DFT results

r²SCAN+rVV10 run on PrGaTe2 (Pmc21) (remark: 4f levels left out) finished: calculated E_gap = 0.00 eV
MPB, on r²SCAN with the gap of HSE06 run on Ga₄SnSb₂Te (I4̄2m), gap: HSE06, wavelength: 1550, height: 310 finished: smallest distance between the centers of two waveguides for 1550 nm light = 857 nm
r2SCAN meta-GGA run on Mn₂Ge (P6₃/mmc) finished: bulk elastic modulus = 87 GPa
r2SCAN meta-GGA run on Hf3P (P42/n), (001) surface finished: E_vac − EF = 3.92 eV
r2SCAN meta-GGA run on NiPdSi₂ (P2₁/m), (110) facet, non-spin-polarized finished: surface energy per unit area = 1.50 J/m^2
r²SCAN+U run on K₂Fe₄O₇ (P3̄1m) finished: bulk elastic modulus = 126 GPa
HSE06 hybrid DFT run on α-Sr₂V₂O₇ (P1̄) (remark: without LO-TO splitting) finished: highest optical phonon frequency at Γ = 978 cm⁻¹
r2SCAN meta-GGA run on In₃AsP₂ (Cc) finished: r2SCAN λep at a hole doping of 0.05 h⁺/atom = 0.194, logarithmic average phonon frequency ω_log at 0.05 holes per atom in r2SCAN = 13.8 meV, r2SCAN superconducting transition temperature from anisotropic theory with 0.05 holes per atom = 0.0 K, r2SCAN superconducting transition temperature at a doping of 0.05 holes per atom = 0.0 K
Boltzmann equation in the hybrid HSE06, with Sr's mass set to 7 run on alpha-NaFeO2-type SrHfN₂ (R3̄m), temperature: 300, mass of: Sr, mass: 7.0 finished: proportion of lattice thermal conductivity due to interband phonon tunnelling at 300 K (Boltzmann transport, HSE06, modified mass for one element) = 5.47 %, Γ_4ph/Γ_total of heat-carrying modes (300 K, BTE, HSE06, modified mass for one element) = 13.4 %, phonon mean free path at 50% cumulative lattice thermal conductivity at 300 K (BTE, HSE06, one element's mass changed) = 14.1 nm, a-axis lattice thermal conductivity at 300 K (BTE, HSE06, atomic mass of one element modified) = 8.55 W/(m K), lattice thermal conductivity along the b axis at 300 K from the Boltzmann transport equation in HSE06 with the atomic mass of one element changed = 8.55 W/(m K), lattice thermal conductivity along the c axis at 300 K (BTE, HSE06) with the atomic mass of one element altered = 6.77 W/(m K)
r2SCAN meta-GGA run on LuInO₃ (Ibca) finished: shear elastic modulus = 64 GPa, E-modulus = 170 GPa
r²SCAN+rVV10 run on Ag₂BeGeS₄ (I4̄) finished: formation energy = -0.53 eV/atom
PBEsol with the coupling to phonons run on Ti₅ON₄ (Immm) finished: linear specific heat coefficient = 23.03 mJ/(mol K²)
r²SCAN+rVV10 run on Mg₂Sn₂AsP₃ (C2), (100) facet finished: surface energy per unit area = 0.96 J/m^2
r²SCAN+rVV10 run on InO (I4/mmm) finished: a-axis lattice thermal conductivity at 300 K (r2SCAN, phonon BTE) = 26.11 W/(m K), r2SCAN lattice thermal conductivity κL in the b direction at 300 K from the phonon Boltzmann equation = 26.11 W/(m K), κL,c(300 K) from DFT (r2SCAN) + phonon BTE = 20.66 W/(m K), mean free path above which phonons carry half of the heat at 300 K (Boltzmann transport, r²SCAN) = 117.2 nm, average lattice thermal conductivity κL at 300 K without isotope scattering (Boltzmann transport equation, r2SCAN) = 24.32 W/(m K), Γ_4ph/Γ_total of heat-carrying phonons at 300 K (r2SCAN, BTE) = 6.6 %
BSE on r²SCAN run on olivine-type MgAl₂S₄, element: S, site: S2 finished: Bethe-Salpeter exciton binding energy Eb of the first S 1s absorption peak = -2.6 eV, X-ray linear dichroism (XLD) at the sulfur K edge = 0.16 Mb
r2SCAN meta-GGA run on CaRuGe (P4/nmm) finished: formation energy = -0.60 eV/atom